Calculated properties

triclinic indium selenide InSe₃ in P1, sheet, N = 2 layers by r2SCAN+D3(BJ) (remark: doubtful) → electron affinity 4.09 eV
InGa4P2Sb3 in R3m, (11-20) surface, 8.4 Å film by HSE06 → electron affinity 3.77 eV
(010) triclinic cesium lithium cadmium oxide CsLiCdO₂ surface in P1̄, thickness t = 16.9 Å by HSEsol → electron affinity 1.79 eV
(112̄0) trigonal HgSbAs surface in P3m1, thickness t = 9.9 Å by PBEsol → electron affinity 3.72 eV
(110) tetragonal tantalum ruthenium oxide TaRuO₄ surface in I4₁md, thickness t = 9.6 Å by HSE06 → electron affinity 6.15 eV
(010) monoclinic Al₄InP₂As₃ surface in Cm, thickness t = 4.0 Å by HSE06 → electron affinity 3.46 eV
(001) orthorhombic yttrium selenide Y₂Se₃ surface in Fddd, thickness t = 6.0 Å by HISS → electron affinity 2.81 eV
(010) monoclinic strontium hafnium bismuth oxide Sr₂HfBiO₆ surface in P2₁/c, thickness t = 11.9 Å by HSE06 → electron affinity 3.43 eV
(010) monoclinic strontium uranium copper sulfide Sr₂UCu₂S₅ surface in C2/m, thickness t = 7.8 Å by HSE06 → electron affinity 3.73 eV
InSbSe in Cm, sheet, 1 layer by rev-vdW-DF2 (remark: doubtful) → electron affinity 4.02 eV
indium aluminum chloride InAlCl₆, sheet by HISS → electron affinity 3.42 eV
(100) monoclinic indium aluminum arsenide InAl₅As₆ surface in C2, thickness t = 6.1 Å by EV93 → electron affinity 4.51 eV
(010) monoclinic barium indium lead phosphide Ba₂InPbP surface in P2₁/m, thickness t = 9.5 Å by r2SCAN+SOC → electron affinity 3.08 eV
HCdOF, (010) film, thickness t ≈ 11 Å (ordered-cell indices), Br substitution at the outermost F sites by PBEsol → electron affinity 5.12 eV
(010) orthorhombic intermetallic RbKAu₂ surface in Amm2, thickness t = 4.7 Å by PBEsol → electron affinity 1.70 eV
(010) orthorhombic Ga₄InPAs₄ surface in Imm2, thickness t = 4.0 Å by HSE06 → electron affinity 3.41 eV
Zn2Sn2GeO8 in C2/m, (100) surface, 15.6 Å film by HSE06@PBE → electron affinity 5.19 eV
(101) tetragonal gold gallium selenide AuGaSe₂ surface in P4₂/m, thickness t = 13.2 Å by EV93 → electron affinity 3.32 eV
(100) monoclinic Pb₄S₂SeTe surface in C2/m, thickness t = 21.1 Å by PBEsol → electron affinity 4.62 eV
In3GaTeSe3 in Pm, sheet, 1 layer by r2SCAN+rVV10 (remark: doubtful) → electron affinity 3.87 eV
(001) monoclinic BaSiSe₃ surface in C2/m, thickness t = 21.3 Å by vdW-DF3-opt1 → electron affinity 2.86 eV
rubidium magnesium chromium bromide RbMgCrBr₆, (11-20) film, around 10 angstroms thick, outermost bromine swapped out for iodine by r²SCAN → electron affinity 5.56 eV
CdGa2SnO6 in C2/c, (001) surface, 8.3 Å film by r²SCAN → electron affinity 5.11 eV
MgTlO6I in P312, (11-20) surface, 10.4 Å film by optPBE-vdW → electron affinity 7.07 eV
(010) orthorhombic ErSeO₃Cl surface in Pnma, thickness t = 6.9 Å by PBEsol → electron affinity 6.34 eV
(112̄0) rhombohedral strontium magnesium selenide SrMgSe₂ surface in R3̄m, thickness t = 10.3 Å by HSE06 → electron affinity 2.41 eV
(112̄0) trigonal thallium chromium vanadium iodide TlCrVI₆ surface in P312, thickness t = 3.5 Å by HISS (remark: doubtful: a label or description may not fit the structure that was computed) → electron affinity 3.89 eV
LaI3 in Cmcm, sheet, 3 layers by HISS → electron affinity 3.81 eV
(010) monoclinic silver lead bromide Ag₂PbBr₄ surface in C2/m, thickness t = 11.2 Å by PBEsol → electron affinity 3.93 eV
(001) monoclinic MoGe₂O₆ surface in C2/c, thickness t = 10.6 Å by r²SCAN → electron affinity 5.00 eV
(010) monoclinic cadmium zinc telluride Cd₂ZnTe₃ surface in Cc, thickness t = 6.7 Å by r²SCAN → electron affinity 3.53 eV
orthorhombic MoSeTe in Pnnm, sheet, layer count 1 by HSE06+D3 → electron affinity 3.52 eV